Calculated properties

Calculations on TlAs4O6Br (space group P6/mmm) with rev-vdW-DF2 yield a net moment of 0.00 μB/atom.

Calculations on LiCaCuZn3 (space group #187) with r2SCAN yield a net moment of 0.00 μB/atom.